Crystal & Symmetry & Case & Method & Remark & Result \\
\hline
amorphous In-Ga-Zn oxide (In:Ga:Zn = 2:1:3) & - & O atom (bonded to 3 In and 1 Zn; 2.67 Å from the defect) at an O vacancy holding two H (charge +2; as one H on metal and a hydroxyl; the missing O was bonded to 3 In and 1 Zn; nearest metals In at 2.1 Å, In at 2.1 Å, Zn at 2.5 Å, In at 2.6 Å and Zn at 3.2 Å) & r2SCAN meta-GGA & not checked against measurements; a learned potential made the glass; without the cell's charged background, about 0.2 eV higher per unit of positive charge; with the core hole its sign may differ & initial-state chemical shift of the O 1s binding energy from its mean in the defect-free film 0.55 eV; initial-state O 1s core-level binding energy shift relative to the same atom in the defect-free structure 0.53 eV \\
graphene-supported Nb_2 cluster & - & lowest form found, unreacted with the surface & r2SCAN+rVV10 & this method missed its lab check & average adatom–adatom binding energy per atom of the cluster, isolated-adatom reference (positive = attractive) 1.23 eV; E_(N−1) + E1 − EN (adsorbed clusters and isolated adatom) 2.47 eV; formation energy per atom relative to the bulk metal 4.22 eV; cohesive energy per atom of the adsorbed cluster, including its bonding to the surface, vs. free atoms (positive = bound) 2.54 eV \\
ordered Hf0.5Zr0.5O2 & Pc & lanthanum-on-hafnium substitution (La_Hf), polar orthorhombic phase, Hf and Zr in alternate (001) planes, charge +2, spin 3/2, about C1 symmetry, nucleus: Zr with 7 O at 2.03 to 2.28 Å, 8.26 Å from the atom with the most spin & HSE06 hybrid DFT & a lower, rearranged state exists; the defect's images may have set the spin's place; the isotropic part is numerically unsure by about 3 MHz; the isotropic part lacks core polarization & ⁹¹Zr hyperfine interaction tensor eigenvalue closest to zero -2.96 MHz; ⁹¹Zr hyperfine interaction tensor eigenvalue of second-largest magnitude -3.02 MHz; zirconium-91 principal hyperfine coupling (largest in magnitude) -8.51 MHz \\
zinc blende gallium arsenide & F-43m & palladium-on-gallium substitution (Pd_Ga), charge 0, spin 3/2, about Td symmetry, nucleus: Ga with 4 As at 2.45 Å, 8.01 Å from the atom with the most spin, mean of 12 alike & PBEsol on HSE06 geometries & the ground state is unsure; the isotropic part lacks core polarization & ⁶⁹Ga isotropic hyperfine coupling 6.51 MHz; dipolar hyperfine coupling T(⁶⁹Ga) (A∥ = A_iso + 2T) 0.66 MHz \\
aqueous [InBr2(H2O)4]⁺ & - & octahedral, singlet & B3LYP-D4/C-PCM with no outer waters & - & In–Br bond length 2.577 angstrom; shortest In–OH2 bond length 2.276 angstrom; largest In–Ow bond distance 2.288 angstrom \\
zinc-blende BP & F-43m & Mn on B's site & r2SCAN meta-GGA & - & unpaired-electron count n_unp at a net charge of 0 0.0; unpaired-electron count n_unp at a net charge of -1 1; Mn site-projected magnetic moment inside the PAW augmentation sphere, defect charge -1 0.68 μ_B \\
vitreous TiO2 & - & reaction Ti-O + HCl → Ti-Cl + H-O of one molecule with one Ti-O bond, mean over 3 typical bonds & rev-vdW-DF2 on r2SCAN+rVV10 geometries & the same calculation in r2SCAN+rVV10 missed its lab check on reaction energies; a learned potential made the glass; the search is unsure in glasses with a metal; many such bonds gave no path; at some sites the attacked bond doesn't fully break & reaction energy relative to the gas-phase molecule and the pristine glass (negative = exothermic) 1.25 eV \\
β-silicon nitride & - & tantalum interstitial defect (Ta_i), net spin 2 μB at charge +3 and 3 μB at charge +2 & r2SCAN meta-GGA & - & ΔQ (+3/+2) 0.63 amu^½ Å; maximum atomic displacement between charge states +3 and +2 0.05 angstrom \\
reaction Al(N(CH3)2)(hfac)* → Al(hfac)* + N(CH3)2* on Al/Cu-terminated η2-CuAl(001) (axes b < c < a) & - & hfac: hexafluoroacetylacetonate & harmonic transition-state theory on optB88-vdW//rev-vdW-DF2 & the same calculation in rev-vdW-DF2 missed its lab check on barriers; the saddle has no imaginary mode on a rigid slab & lg(k_fwd/s⁻¹) at 200 °C 2.6; lg(k_fwd/s⁻¹) at 300 °C 4.5; lg(k_fwd/s⁻¹) at 400 °C 5.9; log₁₀(k_−1/s⁻¹), reverse step, per site with θ = 1 for each reacting adsorbate, T = 300 °C 8.9 \\
Al4Sb3As & P-43m & Ir on Al's site, an ordered alloy & HSE06 hybrid DFT & - & shortest Ir–As separation, defect charge +1 2.42 angstrom; distance of the Ir atom from the lattice site, charge +1 0.17 angstrom; shortest Ir–As separation, defect charge 0 2.42 angstrom; distance of the Ir atom from the lattice site, charge 0 0.29 angstrom; shortest Ir–As separation, defect charge -1 2.43 angstrom; distance of the Ir atom from the lattice site, charge -1 0.25 angstrom \\
titanium nitride & Fm-3m & tin diffusion by exchange with a vacancy, on N's site, paired with a vacancy of N, rich limits set by the pure elements or spontaneous vacancies, ignoring other compounds & optB86b-vdW on r2SCAN geometries & the same calculation in r2SCAN missed its lab check; diffusion in real samples may be far faster & activation energy for diffusion including vacancy formation in the titanium-rich limit 2.83 eV; activation energy for diffusion including vacancy formation in the nitrogen-rich limit 5.34 eV \\
non-crystalline In–Ga–Zn oxide with [In]:[Ga]:[Zn] = 2:1:1 & - & O atom (bonded to 1 In, 1 Ga and 1 Zn; 3.71 Å from the defect) at an O vacancy holding two H (charge +2; as one H on metal and a hydroxyl; the missing O was bonded to 1 In, 2 Ga and 1 Zn; nearest metals Ga at 1.7 Å, Zn at 2.0 Å, In at 2.2 Å, Ga at 2.9 Å and In at 3.8 Å) & HSE06 on r2SCAN geometries & such values missed their lab check; a learned potential made the glass & ¹⁷O QCC (C_Q) 5.22 MHz \\
zinc blende gallium phosphide & F-43m & nitrogen–vacancy complex (N_P–V_Ga), in its lowest form at each charge & DD-r2SCAN & not checked against measurements & Ω_rel for q = -3 with EF at the valence-band maximum -24.0 Å^3; relaxation volume in charge state -3 with the Fermi level at the conduction band minimum -15.4 Å^3; sensitivity of the defect formation energy to biaxial tensile strain in the (001) plane, charge state -3, electron chemical potential at the VBM 156 meV/%; strain sensitivity of the defect formation energy under [110] uniaxial tensile stress, signed minimum over orientations (q = -3, Fermi level at VBM) 53 meV/%; max. dE_f/dε over orientations (uniaxial stress ∥ [110], tensile ε > 0, q = -3, EF = E_VBM) 100 meV/% \\
cubic calcium fluoride & - & silver-on-calcium substitution (Ag_Ca) & HSE06 hybrid DFT & this charge state isn't settled & shortest Ag–F separation, defect charge -3 2.77 angstrom; distance of the Ag atom from the lattice site, charge -3 0.99 angstrom \\
interstitial hydrogen near the interface between HfO2 and Si(001) & - & 0.1 Å into the amorphous HfO2 from interface 2, the lower (001) face of Si against HfO2, bonded to 1 O at charge +1, bonded to 1 H at charge -1 & HSE06 hybrid DFT & one site in one model; one charge is only metastable; its rebonding leaves an atom further out short of a bond; its depth differs with its charge; this method missed its lab check & defect level (+1/0) above EV of silicon 1.52 eV; CTL (+1/0) depth below the Si CBM -0.39 eV; Et − Ev (+1/0), a-HfO2 4.39 eV; energy from the +1/0 transition level up to the amorphous HfO2 CBM 1.17 eV \\
bare Ge(100), with buckled dimers (p(2×2)) & - & C atom (bonded to 3 H and N; one of 8 alike) of intact adsorbed Sn(NMe2)4, coverage 0.78 per nm² & r2SCAN on r2SCAN+rVV10 geometries & at best metastable, as a reacted form is lower; less sure, as electrons probably drifted into a level that the hole pulls down & Bader atomic charge q(C) in the core-hole final state, hole charge counted -0.76 e; Bader electron gain ΔN of the adsorbate in response to core ionization (overestimates the transferred charge) 0.35 \\